Within PBE0-D3(BJ)//ωB97X-D3(BJ), the gas-phase abstraction pathway from Ga(C2H5)3 + F to Ga(C2H4)(C2H5)2 + HF is found to have a 298 K reaction enthalpy of -189.7 kJ/mol.

the gas-phase ligand exchange Mo(CH3)3F3 + Al(CH3)3 → Mo(CH3)4F2 + Al(CH3)2F was studied in r2SCAN-D4//ωB97X-D3(BJ) (remark: not checked against measurements), where its 298 K reaction enthalpy equals -65.3 kJ/mol.

Within r2SCAN-D4//ωB97X-D3(BJ), the gas-phase oxidative addition Ru(tmm)(CO)2 + H2S → RuH(tmm)(SH)(CO)2 (tmm: trimethylenemethane) (remark: the same calculation in ωB97M-V missed its lab check on transition metals' reaction enthalpies; a species has a lower, rearranged form; a species is a high-lying triplet, not what would really form) is found to have a 298 K reaction enthalpy of 49.0 kJ/mol.

the gas-phase protolysis NbCl5 + CH3CH2OH → Nb(CH3CH2O)Cl4 + HCl was studied in PW6B95-D3(BJ)//ωB97X-D3(BJ) (remark: the same calculation in ωB97M-V missed its lab check on transition metals' reaction enthalpies), where its 298 K reaction enthalpy equals -38.4 kJ/mol.

the gas-phase abstraction Rh(EtCp)(cod) + H → Rh(cyclo[CH2CH2CHCHCH2CHCHCH])(EtCp) + H2 (cod: 1,5-cyclooctadiene) was studied in r2SCAN-D4//ωB97X-D3(BJ) (remark: the same calculation in ωB97M-V missed its lab check on transition metals' reaction enthalpies), where its 298 K reaction enthalpy equals -77.5 kJ/mol.

the gas-phase abstraction Pt(CH3)3Cp + Cl → Pt(CH2)(CH3)2Cp + HCl was studied in ωB97M-V//ωB97X-D3(BJ) (remark: this method missed its lab check on transition metals' reaction enthalpies), where its 298 K reaction enthalpy equals -13.4 kJ/mol, its ΔG_r at 1 bar and 100 °C equals -24.5 kJ/mol, its ΔG_r at 1 bar and 200 °C equals -28.0 kJ/mol, its ΔG_r at 1 bar and 300 °C equals -31.7 kJ/mol and its ΔG_r at 1 bar and 400 °C equals -35.4 kJ/mol.

the gas-phase ligand-exchange reaction BHBr2 + AlH3 → BH2Br + AlH2Br was studied in r2SCAN-D4//ωB97X-D3(BJ) (remark: not checked against measurements), where its 298 K reaction enthalpy equals -83.9 kJ/mol.

Within PBE0-D3(BJ)//ωB97X-D3(BJ), the gas-phase protolysis HfH2(CH3O)2 + H2 → HfH3(CH3O) + CH3OH (remark: the same calculation in ωB97M-V missed its lab check on transition metals' reaction enthalpies) is found to have a 298 K reaction enthalpy of 192.0 kJ/mol.

the gas-phase reaction of Ti(CH3)Cl3 with (CH3)3CNH2 to form Ti((CH3)3CNH)Cl3 by proton transfer and CH4 elimination was studied in ωB97M-V//ωB97X-D3(BJ) (remark: this method missed its lab check on transition metals' reaction enthalpies), where its 298 K reaction enthalpy equals -116.3 kJ/mol, its ΔG_r at 1 bar and 100 °C equals -104.1 kJ/mol, its ΔG_r at 1 bar and 200 °C equals -99.8 kJ/mol, its ΔG_r at 1 bar and 300 °C equals -95.3 kJ/mol and its ΔG_r at 1 bar and 400 °C equals -90.5 kJ/mol.

the gas-phase reaction HfCp2Cl2 + cyclo[OSiH2OSiH2OSiH2] → Hf(OSiH2OSiH2OSiH2(cyclo[CHCHCHCHCH]))CpCl2 (second reactant: a molecular model of a siloxane ring of three Si; surface modeled: silica) was studied in PW6B95-D3(BJ)//ωB97X-D3(BJ) (remark: not checked against measurements), where its 298 K reaction enthalpy equals 46.9 kJ/mol.

the gas-phase ligand-exchange reaction Hf(CH3O)4 + SiH3N(CH3)2 → Hf(N(CH3)2)(CH3O)3 + SiH3OCH3 was studied in r2SCAN-D4//ωB97X-D3(BJ) (remark: not checked against measurements), where its 298 K reaction enthalpy equals 29.5 kJ/mol.

the gas-phase abstraction NbH3Cp2 + CH3 → NbH2Cp2 + CH4 was studied in ωB97M-V//ωB97X-D3(BJ) (remark: this method missed its lab check on transition metals' reaction enthalpies), where its 298 K reaction enthalpy equals -189.9 kJ/mol, its ΔG_r at 1 bar and 100 °C equals -189.7 kJ/mol, its ΔG_r at 1 bar and 200 °C equals -189.2 kJ/mol, its ΔG_r at 1 bar and 300 °C equals -188.4 kJ/mol and its ΔG_r at 1 bar and 400 °C equals -187.5 kJ/mol.

Within PBE0-D3(BJ)//ωB97X-D3(BJ), the gas-phase ligand-exchange reaction Nb(C2H5)F4 + Zn(C2H5)2 → Nb(C2H5)2F3 + Zn(C2H5)F (remark: not checked against measurements) is found to have a 298 K reaction enthalpy of 42.8 kJ/mol.

the gas-phase silylation SiH2I2 + SiH2Cl2 → SiH2ISiHCl2 + HI was studied in r2SCAN-D4//ωB97X-D3(BJ) (remark: not checked against measurements), where its 298 K reaction enthalpy equals 73.3 kJ/mol.

the gas-phase abstraction pathway from Ta(CH3O)5 + F to Ta(CH3O)4(HCHO) + HF was studied in r2SCAN-D4//ωB97X-D3(BJ) (remark: the same calculation in ωB97M-V missed its lab check on transition metals' reaction enthalpies), where its 298 K reaction enthalpy equals -185.5 kJ/mol.

Within PBE0-D3(BJ)//ωB97X-D3(BJ), the gas-phase protolysis MoCp2Cl2 + CH3OH → Mo(CH3O)Cp2Cl + HCl (remark: the same calculation in ωB97M-V missed its lab check on transition metals' reaction enthalpies) is found to have a 298 K reaction enthalpy of 68.1 kJ/mol.